Simulation summary

CuMg2CdO4 (Pm); PET-OMat-S (machine-learned potential); min. optical phonon freq. at Γ (imag. as negative) 72.54 cm^-1
ordered BiTe0.5Se0.5 (R-3m); r²SCAN (remark: doubtful); mean carrier speed at the Fermi energy 10.15 10⁵ m/s
TaWSe4 (P-6m2), +2% uniaxial strain along [11-20]; LAK; computed E_gap 0.00 eV
In2Ga2Se3Te (Cm), +3% biaxial strain in the (100) plane, other dimensions held; PBE+D3(BJ); mean NN distance 2.585 Å; distance from selenium to the closest atom in its first coordination shell 2.501 Å; distance from selenium to the furthest atom in its first coordination sphere 2.723 Å
Cu3Co (Pmmm), (001) plane strained biaxially by +3%, remaining dimensions unchanged; GGA-PBEsol; mean NN distance 2.498 Å; distance from copper to the closest atom in its first coordination shell 2.479 Å; distance from copper to the furthest atom in its first coordination sphere 2.581 Å
Cd3Mg2S4Te (I-4m2); GGA-PBEsol; C13 48.44 GPa; C33 59.15 GPa; C44 23.09 GPa; Poisson's ratio (Voigt–Reuss–Hill average) 0.365; polycrystalline longitudinal elastic wave velocity vl 4.280 km s⁻¹; vt (polycrystal) 1.976 km s⁻¹
PtWS2Se2 (C2/m); r²SCAN+rVV10; distance from platinum to the closest atom in its first coordination shell 2.412 Å; distance from platinum to the furthest atom in its first coordination sphere 2.546 Å
GaInSeTe (P-6m2), +1.2% [11-20] uniaxial strain; PBE+D3(BJ); volume per atom 29.8 Å^3/atom
BiLi2AsO6 (P4/m); LDA; volume per atom 10.7 Å^3/atom
MnFCl (F-43m); r²SCAN (remark: not the ground state); computed E_gap 3.46 eV
ordered In0.5Ga0.5O (R3m); PBE+D3; volume per atom 15.5 Å^3/atom
LaSi (Cmcm); PET-OMat-S (machine-learned potential); E_form -0.74 eV per atom; vs lab value: LaSi (Pnma): formation enthalpy = -130 kJ/mol (298 K)
NbZr2Hf2N5 (R3m); SevenNet-0 (machine-learned potential) (remark: without LO-TO splitting); highest phonon wavenumber at q = 0 (without LO–TO splitting) 548 cm^-1
Ti2CSi (R-3m); PET-OMat-S (machine-learned potential) (remark: without LO-TO splitting); highest phonon wavenumber at q = 0 (without LO–TO splitting) 630 cm^-1
Pb2FeNbO6 (P4/mmm), -1% biaxial strain in the (100) plane; GGA-PBE; DOS within ~0.2 eV of EF 0.286 states/eV per atom; spin polarization ratio near the Fermi energy -44.33 %; largest local magnetic moment (spin contribution) 3.392 μ_B; strain energy 2.283 meV atom⁻¹; average in-plane normal stress (+ tensile, − compressive) -2.499 GPa; vs lab value: unstrained PbFe0.5Nb0.5O3 (alloy, rhombohedral perovskite, R3): ordered moment = 2.55 μB (polycrystal, for Fe, 4.2 K, neutron diffraction)
Mo3WS2Se6 (P3m1); LDA; computed E_gap 0.48 eV
ordered In0.5Al0.5Sb (P3m1), -0.75% [11-20] uniaxial strain; GGA-PBEsol; computed direct band gap 0.381 eV
ordered Hg0.5Zn0.5S (P3m1), +2% [11-20] uniaxial strain; HSE06@PBE; computed E_gap 0.95 eV
MoV2TaO6 (R3); CHGNet 0.3.0 (machine-learned potential) (remark: doubtful: it relaxed to a cell whose proportions differ from the given one's by over 8%); min. optical phonon freq. at Γ (imag. as negative) 90.94 cm^-1
AlB2N3 (Cmcm); PET-OMat-S (machine-learned potential) (remark: doubtful: it includes the strain energy of another functional's geometry); E_form -0.95 eV per atom
NiCo2Fe3 (Cmmm), -1.5% [010] uniaxial strain; MACE-MPA-0 (machine-learned potential) (remark: doubtful: it relaxed to a cell whose proportions differ from the given one's by over 8%); volume per atom 11.6 Å^3/atom
ordered GaTe0.5Se0.5 (P-6m2), -2% [1-100] uniaxial strain; PBE+D3(BJ) (remark: doubtful: the gap is so narrow that the bands may be inverted); harmonic mean of the directional hole effective masses 0.107 m_0
MoW3S4Se4 (Pmm2); rev-vdW-DF2; volume per atom 19.2 Å^3/atom
BiSbNb2Cl16 (C2), +2% [010] uniaxial strain; PBE+D3(BJ); cell parameter a 12.37 Å; unit-cell edge length b 15.34 Å; lattice constant c 7.329 Å; crystal density 3.116 g/cm³; mean NN distance 2.385 Å; distance from antimony to the closest atom in its first coordination shell 2.378 Å